Relaxed structures from a DFT study of an O vacancy holding one H in amorphous Ga-Sn oxide (Ga:Sn = 1:1)

They can include metastable forms and reference structures, such as a clean host or a free molecule. Learned potentials proposed many of the starting structures, and made any amorphous part.

A periodic cell (Ga28HO97Sn28, charge +1), relaxed in HSE06:
154
Lattice="12.3855 0 0 0 12.3855 0 0 0 12.3855" pbc="T T T"
O 1.604 6.52 0.048
O 9.541 12.074 0.086
O 5.868 1.143 0.239
O 9.097 8.932 0.176
O 1.337 1.913 0.318
O 8.695 2.249 0.339
Sn 3.154 5.189 0.293
Sn 12.259 0.522 0.536
O 3.956 3.359 0.518
O 6.829 11.022 0.524
O 12.015 4.284 0.646
O 11.132 6.745 0.604
O 7.469 6.545 0.791
Ga 8.646 10.668 0.813
O 1.495 11.38 0.96
Sn 10.397 3.158 1.071
Ga 5.176 12.037 1.125
Ga 0.297 5.886 1.288
O 2.969 8.97 1.274
Sn 7.013 2.248 1.352
Ga 4.206 7.7 1.438
Ga 10.162 8.042 1.548
Sn 2.599 2.39 1.832
O 1.881 4.344 1.824
O 3.849 0.823 1.949
O 11.574 11.577 1.887
O 11.168 1.648 2.144
O 3.78 6.016 2.092
Ga 0.49 10.282 2.13
O 11.841 8.769 2.156
Ga 7.224 7.27 2.427
O 4.641 10.928 2.495
O 5.636 8.227 2.567
O 9.101 10.892 2.591
O 9.333 3.788 2.749
O 8.603 8.455 2.675
O 8.334 1.182 2.759
O 1.539 0.986 2.978
O 0.816 6.339 2.998
Sn 10.149 0.143 3.051
O 6.393 2.977 3.073
O 10.488 6.751 3.155
Sn 3.037 11.89 3.373
O 3.502 3.354 3.461
O 1.722 10.244 3.508
Sn 2.562 5.38 3.558
Ga 11.996 7.661 3.67
Ga 5.332 9.709 3.673
O 7.612 6.069 3.758
Sn 9.538 5.308 4.035
Sn 8.159 2.55 4.216
Sn 8.759 9.698 4.275
O 3.298 7.081 4.512
O 6.799 10.421 4.524
O 4.477 0.402 4.562
Ga 0.663 0.875 4.608
Sn 4.866 2.405 4.573
O 10.731 9.34 4.558
O 11.447 12.31 4.651
O 4.013 9.95 4.9
O 8.907 11.725 4.99
O 9.853 1.893 5.122
Sn 2.37 8.932 5.13
O 6.737 1.56 5.248
O 0.537 8.075 5.151
O 2.046 12.199 5.23
O 0.594 2.542 5.329
O 8.254 4.247 5.284
O 10.935 4.787 5.291
Ga 6.864 5.58 5.408
O 5.561 4.149 5.582
O 2.503 4.909 5.573
O 8.358 8.291 5.633
O 5.803 7.09 5.863
Sn 7.078 12.016 5.893
O 3.504 2.229 6.116
Ga 10.136 0.188 6.213
Sn 11.149 3.045 6.237
Sn 11.736 9.607 6.204
H 5.905 3.688 6.425
Sn 3.944 6.293 6.406
Sn 3.534 0.191 6.502
Ga 1.929 3.365 6.471
O 1.236 10.028 6.573
O 2.732 7.831 6.88
O 10.338 10.807 7.045
O 5.465 12.186 7.037
Sn 7.164 8.153 7.171
O 8.397 0.516 7.268
O 11.388 1.167 7.256
O 7.546 5.962 7.298
O 7.287 10.398 7.372
O 0.159 3.732 7.46
O 11.684 8.089 7.505
O 9.531 3.254 7.628
O 3.559 10.715 7.586
Ga 1.124 7.598 7.725
O 6.548 3.175 7.803
Ga 8.973 4.955 7.978
O 2.355 0.581 8.082
Ga 8.066 2.13 8.115
Ga 5.364 10.521 8.061
O 2.702 3.529 8.246
O 10.496 5.877 8.279
O 5.567 8.633 8.393
O 1.243 5.934 8.498
O 8.708 8.537 8.493
Ga 1.96 10.562 8.47
Sn 9.087 10.608 8.63
Ga 12.097 4.961 8.715
O 0.21 11.152 8.749
Sn 6.045 4.901 8.782
Sn 11.973 0.596 9.139
Sn 10.493 7.747 9.137
O 1.374 8.822 9.084
Ga 2.495 1.984 9.202
O 10.088 12.354 9.365
O 7.974 4.559 9.532
Ga 2.808 4.867 9.481
O 5.435 11.309 9.744
O 3.196 6.611 9.836
O 10.563 9.633 9.829
O 0.758 2.025 9.866
O 8.256 1.818 10.028
O 4.662 4.2 10.09
O 6.443 6.537 10.053
O 11.994 7.046 10.336
O 8.041 11.142 10.262
O 2.397 11.243 10.288
O 3.909 1.574 10.386
O 11.673 4.4 10.396
Sn 4.847 7.668 10.373
Ga 12.157 10.342 10.44
Ga 3.956 12.137 10.427
O 9.408 6.83 10.617
Sn 1.542 7.65 10.732
Ga 9.059 0.285 10.864
O 3.339 8.824 10.897
Sn 8.264 3.489 11.144
O 2.078 4.231 11.09
Ga 6.46 10.668 11.142
O 12.103 12.054 11.112
O 6.351 8.822 11.234
Ga 4.896 2.819 11.422
Ga 10.844 5.778 11.429
Ga 0.396 3.205 11.462
Sn 7.84 7.523 11.564
O 0.757 9.325 11.633
O 11.245 2.055 11.905
O 6.523 3.54 12.085
O 9.545 4.57 12.143
O 4.305 11.31 12.067
O 4.51 6.706 12.214
Sn 2.589 10.207 12.157

A periodic cell (Ga28HO97Sn28, charge +1), relaxed in r2SCAN:
154
Lattice="12.3855 0 0 0 12.3855 0 0 0 12.3855" pbc="T T T"
O 1.599 6.465 0.128
O 4.554 6.568 0.076
O 9.189 9.013 0.138
O 9.917 12.065 0.11
O 5.769 1.165 0.18
O 1.141 1.843 0.325
O 8.583 2.195 0.25
Sn 3.106 5.067 0.315
Sn 12.079 0.416 0.539
O 3.861 3.221 0.543
O 11.873 4.225 0.545
O 6.967 11.205 0.526
O 11.077 6.69 0.61
O 7.629 6.616 0.834
Ga 8.781 10.764 0.76
Sn 10.235 3.142 1.022
O 1.496 11.286 1.02
Ga 5.201 12.002 1.123
Sn 6.932 2.255 1.339
Ga 0.217 5.794 1.256
O 2.951 8.868 1.419
Ga 10.133 8.032 1.52
Ga 4.109 7.542 1.696
Sn 2.479 2.254 1.799
O 1.711 4.214 1.756
O 3.783 0.719 1.887
O 11.087 1.679 2.1
O 11.848 8.718 2.133
O 11.633 11.602 2.091
O 3.697 5.795 2.167
Ga 0.48 10.241 2.206
Ga 7.225 7.329 2.431
O 4.705 10.907 2.539
O 8.573 8.56 2.627
O 9.121 10.991 2.565
O 8.24 1.203 2.723
O 9.202 3.833 2.711
O 5.591 8.16 2.694
O 1.497 0.893 3.006
O 0.638 6.189 3.005
O 6.279 2.999 3.074
Sn 10.139 0.229 3.161
O 10.379 6.809 3.164
Sn 3.044 11.852 3.392
O 3.3 3.232 3.479
Sn 2.338 5.166 3.495
O 1.731 10.187 3.572
Ga 11.941 7.629 3.668
Ga 5.378 9.706 3.747
O 7.558 6.191 3.833
Sn 9.433 5.349 4.039
Sn 8.086 2.572 4.183
Sn 8.833 9.774 4.212
O 3.122 7.002 4.306
O 10.827 9.416 4.519
O 4.417 0.474 4.568
Sn 4.818 2.518 4.622
O 6.849 10.421 4.6
Ga 0.678 0.854 4.661
O 11.48 12.295 4.725
O 9.856 1.9 4.977
O 4.038 9.88 4.968
O 8.965 11.78 4.963
Sn 2.38 8.832 5.077
O 0.518 7.988 5.152
O 6.702 1.622 5.292
O 0.574 2.563 5.278
O 8.116 4.241 5.274
O 5.195 4.578 5.299
O 10.873 4.823 5.252
O 2.026 12.142 5.289
Ga 6.784 5.612 5.437
O 2.27 4.837 5.554
O 8.546 8.348 5.571
O 5.533 7.175 5.796
Sn 7.164 12.08 5.93
Sn 3.842 6.047 5.993
Ga 10.217 0.15 6.234
O 3.505 2.267 6.195
Sn 11.099 3.07 6.179
Sn 11.801 9.563 6.222
Sn 3.513 0.217 6.529
Ga 1.837 3.285 6.548
H 5.399 7.802 6.589
O 1.356 9.855 6.611
O 2.821 7.58 6.818
O 5.491 12.139 6.977
O 7.691 6.197 7.061
O 10.433 10.801 7.081
O 11.448 1.202 7.181
Sn 7.546 8.339 7.212
O 8.55 0.551 7.253
O 0.115 3.725 7.443
O 7.526 10.527 7.448
O 9.482 3.342 7.537
O 11.766 8.058 7.553
Ga 1.204 7.48 7.7
O 3.591 10.863 7.725
Ga 8.903 5.06 7.933
O 5.686 8.668 7.865
O 2.081 0.737 7.986
Ga 5.457 10.529 7.989
O 6.42 2.635 8.077
Ga 8.157 2.113 8.165
O 2.732 3.526 8.261
O 10.478 5.905 8.294
Sn 5.739 4.456 8.527
Ga 2.021 10.374 8.499
O 1.26 5.846 8.56
Ga 12.046 4.935 8.723
O 8.848 8.645 8.658
O 0.291 11.026 8.715
Sn 9.259 10.771 8.782
Sn 12.249 0.563 8.955
O 1.547 8.653 9.073
Ga 2.536 1.981 9.249
Sn 10.604 7.768 9.224
O 10.322 0.085 9.391
O 7.769 4.571 9.352
Ga 2.739 4.816 9.553
O 5.541 11.239 9.717
O 0.779 2.079 9.863
O 10.689 9.664 9.93
O 8.495 1.929 10.034
O 3.257 6.494 10.017
O 4.572 4.05 10.186
O 6.579 6.65 10.231
O 2.44 11.096 10.291
O 3.894 1.414 10.371
O 11.564 4.324 10.364
O 12.054 6.958 10.388
O 8.249 11.31 10.409
Ga 4.007 11.967 10.409
Ga 12.274 10.376 10.501
O 9.454 6.823 10.626
Sn 4.906 7.504 10.731
Sn 1.582 7.572 10.786
Ga 9.555 0.678 11.003
O 3.389 8.719 11.028
Sn 8.092 3.6 11.056
O 1.973 4.173 11.134
Ga 6.642 10.758 11.132
O 12.33 12.088 11.076
Ga 0.294 3.127 11.43
Ga 10.795 5.705 11.438
O 6.367 8.942 11.356
Ga 4.854 2.662 11.472
Sn 7.885 7.599 11.555
O 0.809 9.262 11.652
O 11.035 1.954 11.789
O 6.427 3.589 12.135
O 9.409 4.575 12.119
O 4.347 11.215 12.088
Sn 2.633 10.117 12.269

A periodic cell (Ga28HO97Sn28, charge +1), relaxed in HSE06:
154
Lattice="12.3855 0 0 0 12.3855 0 0 0 12.3855" pbc="T T T"
O 1.59 6.448 0.117
O 4.535 6.543 0.113
O 9.902 12.073 0.101
O 5.762 1.167 0.23
O 9.18 9.018 0.154
O 1.124 1.835 0.334
O 8.578 2.22 0.267
Sn 3.085 5.054 0.327
Sn 12.064 0.419 0.532
O 3.846 3.217 0.544
O 6.963 11.202 0.499
O 11.864 4.218 0.555
O 11.064 6.691 0.609
Ga 8.773 10.774 0.759
O 7.633 6.641 0.86
Sn 10.228 3.148 1.02
O 1.473 11.258 0.995
Ga 5.193 11.987 1.12
Ga 0.201 5.795 1.238
Sn 6.938 2.259 1.35
O 2.963 8.857 1.422
Ga 10.128 8.039 1.528
Ga 4.097 7.525 1.737
Sn 2.474 2.239 1.793
O 1.704 4.187 1.756
O 3.748 0.695 1.871
O 11.068 1.678 2.083
O 11.841 8.725 2.142
O 11.63 11.616 2.083
O 3.667 5.775 2.178
Ga 0.471 10.253 2.21
Ga 7.232 7.346 2.459
O 8.578 8.578 2.641
O 4.708 10.926 2.56
O 9.119 11.012 2.563
O 8.253 1.22 2.731
O 9.205 3.836 2.708
O 5.588 8.159 2.716
O 1.499 0.9 3.014
O 0.624 6.159 2.991
O 6.283 2.986 3.078
Sn 10.139 0.241 3.153
O 10.369 6.807 3.168
Sn 3.04 11.866 3.395
O 3.301 3.22 3.47
Sn 2.311 5.136 3.479
Ga 11.943 7.606 3.649
O 1.739 10.208 3.563
Ga 5.38 9.72 3.758
O 7.568 6.198 3.85
Sn 9.426 5.34 4.029
Sn 8.085 2.567 4.194
Sn 8.834 9.803 4.209
O 3.091 7.021 4.265
O 10.814 9.446 4.534
O 4.395 0.496 4.563
Sn 4.812 2.523 4.618
O 6.853 10.449 4.596
Ga 0.681 0.866 4.663
O 11.47 12.335 4.707
O 9.853 1.925 4.991
O 4.03 9.856 4.967
O 8.967 11.794 4.962
O 0.507 8.006 5.121
Sn 2.362 8.847 5.066
O 10.854 4.817 5.243
O 6.694 1.614 5.277
O 0.574 2.565 5.299
O 8.106 4.239 5.258
O 5.187 4.591 5.296
O 2.03 12.155 5.289
O 2.282 4.835 5.526
Ga 6.79 5.614 5.454
O 8.523 8.38 5.548
O 5.526 7.157 5.816
Sn 3.834 6.071 5.909
Sn 7.18 12.089 5.941
Ga 10.226 0.162 6.226
O 3.516 2.276 6.195
Sn 11.093 3.084 6.185
Sn 11.793 9.543 6.221
Sn 3.514 0.228 6.523
Ga 1.839 3.295 6.551
H 5.411 7.792 6.602
O 1.34 9.844 6.6
O 2.804 7.551 6.778
O 5.489 12.12 6.946
O 7.72 6.222 7.052
O 10.464 10.815 7.082
O 8.563 0.571 7.237
O 11.45 1.215 7.187
Sn 7.571 8.362 7.199
O 0.107 3.757 7.431
O 7.558 10.546 7.449
O 9.481 3.362 7.539
O 11.783 8.049 7.554
Ga 1.218 7.47 7.705
O 3.589 10.872 7.711
O 5.718 8.688 7.818
O 2.103 0.739 7.982
Ga 8.899 5.076 7.953
Ga 5.452 10.534 7.978
O 6.439 2.597 8.11
Ga 8.18 2.115 8.175
O 2.712 3.52 8.268
O 10.478 5.911 8.322
Sn 5.733 4.408 8.513
Ga 2.032 10.37 8.498
O 1.269 5.851 8.586
O 8.889 8.654 8.618
Ga 12.052 4.945 8.732
O 0.315 11.039 8.726
Sn 9.282 10.766 8.77
Sn 12.247 0.561 8.946
O 1.586 8.641 9.064
Sn 10.617 7.773 9.226
Ga 2.537 1.971 9.254
O 10.33 0.083 9.379
O 7.763 4.561 9.358
Ga 2.758 4.801 9.568
O 5.532 11.223 9.715
O 0.776 2.059 9.862
O 10.713 9.666 9.91
O 8.523 1.938 10.046
O 3.268 6.477 10.046
O 4.57 4.013 10.175
O 6.579 6.639 10.293
O 2.45 11.068 10.293
O 3.885 1.396 10.386
O 11.584 4.339 10.377
O 12.058 6.97 10.388
O 8.26 11.291 10.38
Ga 4.005 11.951 10.421
Ga 12.292 10.379 10.502
O 9.456 6.86 10.635
Sn 4.908 7.473 10.787
Sn 1.593 7.561 10.775
Ga 9.582 0.682 10.991
O 3.397 8.692 11.049
Sn 8.084 3.597 11.057
O 1.978 4.16 11.143
Ga 6.662 10.742 11.107
O 12.308 12.086 11.081
Ga 0.29 3.123 11.433
Ga 10.782 5.716 11.43
O 6.377 8.934 11.35
Ga 4.843 2.652 11.482
Sn 7.885 7.601 11.579
O 0.825 9.246 11.63
O 11.03 1.956 11.791
O 6.426 3.562 12.129
O 9.409 4.57 12.097
O 4.328 11.204 12.099
Sn 2.632 10.094 12.276
